Calculations on hafnium oxide [P4_2/mnm] (temperature: 300, mass of: Hf, mass: 48.0) with Boltzmann equation in PET-MAD, on a structure that the potential relaxed and DFT didn't, with Hf's mass set to 48 yield a mean lattice thermal conductivity at 300 K by the Boltzmann equation in a learned potential, with one element's mass changed of 28.55 W/(m K), a lattice thermal conductivity in its best direction at 300 K by the Boltzmann equation in a learned potential, with one element's mass changed of 35.44 W/(m K), a lattice thermal conductivity in its worst direction at 300 K by the Boltzmann equation in a learned potential, with one element's mass changed of 25.10 W/(m K), a ratio of the best direction's lattice thermal conductivity to the worst's at 300 K by the Boltzmann equation in a learned potential, with one element's mass changed of 1.41, a mean lattice thermal conductivity with one isotope of each element at 300 K by the Boltzmann equation in a learned potential, with one element's mass changed of 28.64 W/(m K) and a mean width of the phonons, as a share of their frequency, at 300 K by the Boltzmann equation in a learned potential, with one element's mass changed of 1.43 %. Calculations on Ga4Zn [R-3m] with r2SCAN+rVV10 yield a density of 6.79 g/cm³, a cohesive energy of 2.64 eV/atom and a states at Fermi level of 0.326 per eV per atom. With HSE06, we obtain for F4O2Rb2W [P2_1/m] a theoretical band gap of 5.81 eV. With HSE06, we obtain for ScOI [C2/m] a theoretical least direct gap of 3.31 eV. Calculations on Ag2Au3Rb [P6/mmm] with r2SCAN yield a volume of 21.9 Å³ per atom. With r2SCAN, we obtain for Fe2Ge3Mn3 [P6_3/mcm] a density of 7.49 g/cm³, an energy above competing phases of 15 meV/atom, a cohesive energy of 3.97 eV/atom and a states at Fermi level of 0.44 per eV per atom. With r2SCAN+U, we obtain for Cu3VO6 [Cmc21] a shear modulus of 32 GPa and a Young's modulus of 82 GPa. With HSE06, we obtain for MgGa2GeN4 [I-42m] a theoretical least direct gap of 3.45 eV, a theoretical band gap with spin-orbit coupling of 3.44 eV, a density of 5.27 g/cm³ and an energy above competing phases of 26 meV/atom. With HSE06, we obtain for NaAuSb2 [Pna21] a volume of 26.9 Å³ per atom. Calculations on FHfRb2Te2 [P-3m1] with r2SCAN+rVV10 yield a bulk modulus of 37 GPa. With revTPSS, we obtain for Al4CrFe [Cmmm] a theoretical band gap of 0.00 eV. With r2SCAN, we obtain for the (102) surface of ErZr2TaRu4 [P4/mmm] a surface energy of 2.34 J/m². With HSE06, we obtain for Mg2N3Ta [C2/m] a theoretical least direct gap of 2.54 eV. With r2SCAN+U, we obtain for nickel bromate [P2_1] a volume of 14.1 Å³ per atom. Calculations on HfTa2ReOsB2 [Amm2] with a learned potential, harmonic, on a structure that the potential relaxed and DFT didn't yield a lowest optical phonon at Γ (negative if imaginary) by a learned potential of 108 cm⁻¹, a highest phonon at Γ without the LO shift by a learned potential of 649 cm⁻¹, a lowest phonon among the waves that double the cell (negative if imaginary) by a learned potential of 58 cm⁻¹, a most imaginary phonon (negative, or 0 if there is none) by a learned potential of 0 cm⁻¹, a top of the phonon spectrum by a learned potential of 684 cm⁻¹ and a mean phonon frequency by a learned potential of 280 cm⁻¹. Calculations on B2LaO6Y [P-1] (temperature: 300) with Boltzmann equation in PET-MAD, on a structure that the potential relaxed and DFT didn't yield a share of the lattice thermal conductivity that is tunnelling between modes at 300 K by the Boltzmann equation in a learned potential of 61.32 %, a share of the heat-carrying phonons' scattering that is by four-phonon collisions at 300 K by the Boltzmann equation in a learned potential of 11.9 %, a free path beyond which half of the heat is carried at 300 K by the Boltzmann equation in a learned potential of 1.4 nm, a lattice thermal conductivity along a at 300 K by the Boltzmann equation in a learned potential of 1.09 W/(m K), a lattice thermal conductivity along b at 300 K by the Boltzmann equation in a learned potential of 0.91 W/(m K) and a lattice thermal conductivity along c at 300 K by the Boltzmann equation in a learned potential of 1.17 W/(m K). Calculations on Ca2SbSe7Y6 [Fm-3m] with r2SCAN yield a magnetic moment of 0.00 μB per atom. Calculations on AgLiMn [P4/nmm] with r2SCAN yield a largest atomic moment of 4.00 μB, a magnetisation of 0.00 T, a size of the spin polarisation at Fermi level of 0.00 % and a lead of parallel spins over the best other order of -171.3 meV per magnetic atom. With PBEsol, we obtain for ScNb2MoC3H [R3m] a bulk modulus of 242 GPa. Measurements on ZrN (Fm-3m) find a formation enthalpy of -87 kcal/mol (298 K). Calculations on zirconium nitride [P6_3/mmc] with PBEsol yield a formation energy of -1.94 eV per atom. With r2SCAN, we obtain for Li5O16Ti8 [P1] a magnetic moment of 0.00 μB per atom. With r2SCAN, quasi-harmonic to first order, we obtain for beta-MnS [F-43m] a mean linear thermal expansion at 300 K by r2SCAN of 2.5 10⁻⁶/K, a mean linear thermal expansion from 300 to 1000 K by r2SCAN of 3.4 10⁻⁶/K, a mean Grüneisen parameter at 300 K by r2SCAN of 0.25 and a thermal pressure coefficient at 300 K by r2SCAN of 0.45 MPa/K. With HSE06+D3, we obtain for NaSc(TeO3)2 [R3] a theoretical least direct gap of 5.03 eV, a density of 4.55 g/cm³ and an energy above competing phases of 65 meV/atom. With r2SCAN+U, we obtain for MgNiO2 [P4/mmm] (temperature: 300, grain: 20) a share of the heat-carrying phonons' scattering that is by four-phonon collisions at 300 K by the Boltzmann equation in r2SCAN+U of 7.5 % and a free path beyond which half of the heat is carried at 300 K by the Boltzmann equation in r2SCAN+U of 276.3 nm. Calculations on GeInSe [R-3m] (carriers: both) with HSE06 yield a least vertical distance from the electrons' band to the next, near its edge, in HSE06, up to 5 eV of 0.87 eV, a hole mass in HSE06, in the lightest direction of 0.09 mₑ, a hole mass in HSE06, in the heaviest direction of 1.11 mₑ, an assured density-of-states mass of the holes in HSE06 of 0.42 mₑ, a complexity factor of the holes in HSE06 of 2.6 and an assured complexity factor of the holes in HSE06 of 2.6. With r2SCAN, we obtain for Fe4CoGe2 [R-3m] a density of 8.37 g/cm³, an energy above competing phases of 100 meV/atom, a cohesive energy of 4.45 eV/atom and a states at Fermi level of 0.53 per eV per atom. Calculations on Ta3Ge [I-4] with r2SCAN yield a volume of 17.3 Å³ per atom. With PBEsol, we obtain for a (10-13)-oriented AlN3Zr4 surface [P6_3/mmc] a surface energy of 2.19 J/m². Calculations on ClHf4S7 [P3m1] with r2SCAN+rVV10 yield a bulk modulus of 39 GPa. When NaSi2 (tetragonal) is measured, the density is 1.32 g/cm³. With r2SCAN, we obtain for NaSi2 [P-3m1] a density of 2.00 g/cm³, an energy above competing phases of 95 meV/atom, a cohesive energy of 3.42 eV/atom and a states at Fermi level of 0.35 per eV per atom. With r2SCAN, we obtain for Co2Fe3Ga3 [Cmmm] a magnetic moment of 1.14 μB per atom. Calculations on Li3O7W2 [Cmc2_1] with r2SCAN+rVV10 yield a bulk modulus of 99 GPa.